DFT results

## monoclinic Mg4O3F2 (C2/m, No. 12)
DD-RSH-CAM results
calculated energy gap: 9.05 eV

## rhombohedral B7NAs6 (R3, No. 146)
PBEsol results
calculated energy gap: 1.47 eV

## rhombohedral TaS2 (R-3m, No. 166), -2.4% uniaxial strain along [1-100], other dimensions held
HSE06+D3(BJ) results
calculated energy gap: 0.00 eV

## orthorhombic CdSiP2 (Pna21, No. 33)
HSE06 results
calculated energy gap: 2.34 eV
measured: CdSiP2 (chalcopyrite, I-42d): band gap = 2.2 eV (0 K)

## tetragonal PtNiIrAl3 (P4mm, No. 99)
HISS+SOC results
calculated energy gap: 0.00 eV

## rhombohedral SbAsN6 (R3, No. 146), +1.5% uniaxial strain along [11-20]
HSE06 results
calculated energy gap: 1.61 eV

## tetragonal SrRhNiGa2 (I-4m2, No. 119)
HSE06 results
calculated energy gap: 0.00 eV

## tetragonal CsRbGeBr4 (I4mm, No. 107), +2% biaxial strain in the (110) plane, other dimensions held
HSE06 results
calculated energy gap: 1.80 eV

## trigonal HgSbP (P3m1, No. 156)
sX-LDA results
calculated energy gap: 0.00 eV

## tetragonal RuPt (P4/mmm, No. 123)
MS-PBEl results
calculated energy gap: 0.00 eV

## tetragonal Ga2Al (P4/mmm, No. 123)
rev-vdW-DF2 results
calculated energy gap: 0.00 eV

## monoclinic BiVO4 (C2, No. 5)
HSE06 results
remark: doubtful: the k-points may have missed a band edge, or a crossing of bands
calculated energy gap: 4.46 eV

## Fr2Cs3RbH6 (Cm)
HSE06 results
calculated energy gap: 3.13 eV

## tetragonal Zn5SnSi (P4/mmm, No. 123), on the lattice of Pd5SnSi
LDA results
calculated energy gap: 0.00 eV

## orthorhombic InAlPAs (Pmm2, No. 25), on the lattice of InGaPAs
PBEsol results
calculated energy gap: 0.85 eV

## triclinic NaLiCdSnS3Se (P1, No. 1)
DD-r2SCANH results
calculated energy gap: 3.22 eV

## monoclinic RbNaZnO2 (C2/c, No. 15)
HSE06 results
calculated energy gap: 3.39 eV

## cubic YAg4Ga (F-43m, No. 216)
optB88-vdW results
calculated energy gap: 0.00 eV

## cubic VMo3 (Fm-3m, No. 225)
LAK results
calculated energy gap: 0.00 eV

## rhombohedral Ir2Cu2Ni (R-3m, No. 166)
PBEsol+DMFT results
calculated energy gap: 0.00 eV

## monoclinic BeCu2Br3Cl (Cm, No. 8)
r2SCAN results
calculated energy gap: 2.37 eV

## rhombohedral ZnPbF6 (R-3, No. 148)
PBEsol results
calculated energy gap: 1.94 eV

## trigonal Cs2PdC2 (P-3m1, No. 164)
HSE06 results
calculated energy gap: 2.63 eV

## trigonal VW3CN3 (P3m1, No. 156)
BLYP results
calculated energy gap: 0.00 eV